First-principles data

| Formula | System | Method | Remark | Total ionisation cross section σ_ion for 12 eV electrons [Å²] | Total ionisation cross section σ_ion for 15 eV electrons [Å²] | Total ionisation cross section σ_ion for 20 eV electrons [Å²] | Total ionisation cross section σ_ion for 30 eV electrons [Å²] | Total ionisation cross section σ_ion for 50 eV electrons [Å²] | Total ionisation cross section σ_ion for 70 eV electrons [Å²] |
|---|---|---|---|---|---|---|---|---|---|
| gaseous GeO(OH)2 | name: dihydroxooxogermanium | binary-encounter-Bethe (BEB) theory on Hartree-Fock orbitals with an ωB97M-V threshold | not checked against measurements | 0.223 | 0.768 | 2.14 | 4.54 | 6.84 | 7.61 |
| gaseous SnF3(NH2) | name: amidotrifluorotin | binary-encounter-Bethe (BEB) theory on Hartree-Fock orbitals with an ωB97M-V threshold | not checked against measurements | 0.0347 | 0.277 | 1.16 | 3.66 | 6.28 | 7.33 |
| gaseous TaCl4(OMe) | name: tetrachloro(methoxo)tantalum | binary-encounter-Bethe (BEB) theory on Hartree-Fock orbitals with an ωB97M-V threshold | not checked against measurements; Hartree-Fock's electronic state may differ from DFT's | 0.148 | 1.62 | 6.16 | 12.6 | 18.0 | 19.3 |
| gaseous Al(OEt)3 | name: triethoxoaluminium | binary-encounter-Bethe (BEB) theory on Hartree-Fock orbitals with an ωB97M-V threshold | not checked against measurements | 0.363 | 1.95 | 6.48 | 13.9 | 20.7 | 22.6 |
| gaseous TaCl5(thf) | name: pentachloro(tetrahydrofuran)tantalum | binary-encounter-Bethe (BEB) theory on Hartree-Fock orbitals with an ωB97M-V threshold | not checked against measurements; its ionization threshold is unsure; Hartree-Fock's electronic state may differ from DFT's | 0.205 | 2.66 | 9.33 | 18.9 | 27.2 | 29.1 |
| gaseous SiMe3(CF3) | name: trimethyl(trifluoromethyl)silane | binary-encounter-Bethe (BEB) theory on Hartree-Fock orbitals with an ωB97M-V threshold | not checked against measurements | 0.187 | 0.982 | 3.77 | 8.84 | 13.7 | 15.1 |
| gaseous SnFCl | name: chlorofluorotin | binary-encounter-Bethe (BEB) theory on Hartree-Fock orbitals with an ωB97M-V threshold | not checked against measurements | 0.202 | 1.10 | 2.88 | 5.30 | 7.18 | 7.55 |
| gaseous GaH3(OMe2) | name: (dimethyl ether)trihydridogallium | binary-encounter-Bethe (BEB) theory on Hartree-Fock orbitals with an ωB97M-V threshold | not checked against measurements | 0.641 | 1.70 | 3.98 | 7.52 | 10.5 | 11.3 |